First-principles data

trigonal LiFeAlH6 (lithium iron aluminum hydride) [P312, no. 149] by r2SCAN meta-GGA => crystal density 1.84 g/cm³, formation energy with respect to competing phases 49 meV atom⁻¹, atomisation energy per atom 2.84 eV per atom
tetragonal Mg2BiI (magnesium bismuth iodide) [I-42d, no. 122] by r2SCAN+rVV10 => crystal density 4.34 g/cm³, formation energy with respect to competing phases 156 meV atom⁻¹, atomisation energy per atom 2.40 eV per atom
rhombohedral Ge3Sb4 [R-3m, no. 166] by r2SCAN+rVV10 => crystal density 6.72 g/cm³, formation energy with respect to competing phases 190 meV atom⁻¹, atomisation energy per atom 3.15 eV per atom, Fermi-level density of states 0.40 per eV per atom
triclinic Al2S5Te [P1, no. 1] by r2SCAN+rVV10 => crystal density 2.95 g/cm³, formation energy with respect to competing phases 59 meV atom⁻¹, atomisation energy per atom 3.90 eV per atom